First-principles data

Within transition-state theory on r2SCAN+rVV10, the reaction O-H* + MoCl5 → O-MoCl4* + HCl at a full inhibitor layer of trimethoxy(propyl)silane (bound by Si(nPr)(OMe)3 + H* → SiC5H13O2* + CH4O; 2.5 per nm²) on a-HfO2 with a surface OH coverage of 6.7 per nm² (surface cell area 1.19 nm², p = 10 Pa) (remark: not checked against measurements; from a constrained structure, not a true saddle; one patch of a glass that a learned potential made; the true top may be higher; with estimated vibrations) is found to have a log₁₀ of the Arrhenius prefactor for the surface reaction starting from the adsorbed state, in s⁻¹, at 400 °C of 10.7 and a log10 of the surface reaction rate constant relative to the adsorbed state, k in s⁻¹, T = 400 °C of -0.3.

The reaction Hf(MeCp)2Me2 → Hf(MeCp)Me2* + MeCp* (Hf(MeCp)2Me2 = dimethylbis(methylcyclopentadienyl)hafnium) at a full inhibitor layer of butanethiol (bound by BuSH → C4H9S* + ½ H2; 5.7 per nm²), less one molecule per cell, on clean Ru(0001) (surface cell area 1.57 nm², p = 10 Pa) was studied in transition-state theory on r2SCAN+rVV10 (remark: not checked against measurements; from a constrained structure, not a true saddle; with estimated vibrations), where its log₁₀ of the Arrhenius prefactor for the surface reaction starting from the adsorbed state, in s⁻¹, at 250 °C equals 11.8 and its log10 of the surface reaction rate constant relative to the adsorbed state, k in s⁻¹, T = 250 °C equals -38.8.

Within transition-state theory on r2SCAN+rVV10, the reaction HfCp(OMe)3 → Hf(OMe)3* + C5H5* (HfCp(OMe)3 = (cyclopentadienyl)trimethoxohafnium) at a full inhibitor layer of butanethiol (bound by BuSH → C4H9S* + ½ H2; 6.1 per nm²) on bare Cu(111) (1.48 nm² cell, gas at 10 Pa) (remark: not checked against measurements; a structure isn't fully relaxed; a surface atom is drawn up, over an unknown barrier; from a constrained structure, not a true saddle; its electronic state is in doubt; with estimated vibrations) is found to have a log₁₀ of the Arrhenius prefactor for the surface reaction starting from the adsorbed state, in s⁻¹, at 250 °C of 10.7 and a log10 of the surface reaction rate constant relative to the adsorbed state, k in s⁻¹, T = 250 °C of -32.6.

Within transition-state theory on r2SCAN+rVV10, the reaction [C2H5S]* + HfCl4 → Cl* + [C2H5S]HfCl3 at a full inhibitor layer of diethyl disulfide (bound by Et2S2 → 2 C2H5S*; 2.7 per nm²) on bare W(110) (1.48 nm² cell, gas at 10 Pa) (remark: not checked against measurements; from a constrained structure, not a true saddle; with estimated vibrations) is found to have a log₁₀ of the Arrhenius prefactor for the surface reaction starting from the adsorbed state, in s⁻¹, at 250 °C of 11.3.

The reaction [C5H7O2]* + Mo(cht)(CO)3 → [C5H7O2]Mo(cht)(CO)2* + CO (Mo(cht)(CO)3 = tricarbonyl(cycloheptatriene)molybdenum) at a full inhibitor layer of acetylacetone (enol) (bound by Hacac → C5H7O2* + ½ H2; 3.4 per nm²), less one molecule per cell, on clean TiN(100) surface (surface cell area 1.78 nm², p = 10 Pa) was studied in transition-state theory on r2SCAN+rVV10 (remark: not checked against measurements; a spectator ligand has slipped on or left its metal; with estimated vibrations), where its log₁₀ of the Arrhenius prefactor for the surface reaction starting from the adsorbed state, in s⁻¹, at 250 °C equals 13.1 and its log10 of the surface reaction rate constant relative to the adsorbed state, k in s⁻¹, T = 250 °C equals -5.6.

The reaction N-H* + MoOCl4 → N-MoCl4(OH)* on α-cristobalite SiO2(101) with a surface NH2 density of 4.9 nm⁻² (surface cell area 1.63 nm², p = 10 Pa) was studied in transition-state theory on r2SCAN+rVV10 (remark: this method missed its lab check on sticking probabilities; other bonds change too; the saddle may be that of another motion; the slab has a lower form; the surface is metastable, as it has a lower form; with estimated vibrations), where its log₁₀ of the Arrhenius prefactor for the surface reaction starting from the adsorbed state, in s⁻¹, at 250 °C equals 12.2 and its log10 of the surface reaction rate constant relative to the adsorbed state, k in s⁻¹, T = 250 °C equals -2.1.